Simulation summary

alpha-oxygen, at a pressure of 3 GPa; HISS; maximum local spin moment 0.660 μB
InGa2 (I4/mmm), +2% uniaxial strain along [100]; r2SCAN; c lattice constant 12.48 Å; ρ 6.755 g/cc; average nearest-neighbour interatomic distance 2.950 Å; shortest In–neighbor distance in the first coordination shell 3.126 Å; d_max from In to its first coordination shell 3.204 Å
MgMn2NbO6 (P1); optPBE-vdW; heat of formation -2.42 eV atom⁻¹
trigonal PbCd2S3 (#156); HSE06; calculated smallest direct gap 2.454 eV
orthorhombic IrAl2BiO8 (#65); PBEsol; DOS near E_F (about ±0.4 eV) 0.311 states/eV per atom; spin polarization near E_F 5.77 %; maximum local spin moment 0.486 μB
orthorhombic Zr3Ni4Ge4 (#71), under +1.5% shear between [100] and [010]; PET-OMat-S (machine-learned potential); strain energy 1.061 meV per atom; shear component of the stress tensor 1.482 GPa
orthorhombic Sc2Pt2Al (#71); PBEsol; DOS near E_F (about ±0.2 eV) 0.661 states/eV per atom; G_VRH 48.11 GPa; Young's modulus E in the Hill approximation 129.6 GPa; Poisson's ratio from the Hill-averaged bulk and shear moduli 0.346; polycrystalline P-wave velocity 4.662 km/s; S-wave velocity of the polycrystalline material 2.260 km/s
monoclinic Pb2Hf2ZrO8 (#12); vdW-DF-C09; calculated smallest direct gap 3.458 eV
2H-vanadium disulfide; r2SCAN+rVV10; calculated E_gap 0.00 eV
hexagonal BaAuP (#187), uniaxial strain ∥ [0001]: +1.5%, transverse dimensions constant; LDA; DOS near E_F (about ±0.2 eV) 0.172 states/eV per atom; strain energy 1.839 meV per atom; uniaxial normal stress (compression negative) 1.444 GPa
orthorhombic W3Mo4 (#42), [001] axis strained uniaxially by +1.6%; MACE-MPA-0 (machine-learned potential); volume 15.9 Å^3/atom
rhombohedral Sr2AgO2Cl (#166); r2SCAN; median energy of optical transitions 8.084 eV